According to r2SCAN meta-GGA, H6 Rh3 Y1 in R32 has an Im ε_inter at ħω = 3 eV of 6.4 and an Im ε_inter at ħω = 5 eV of 7.0.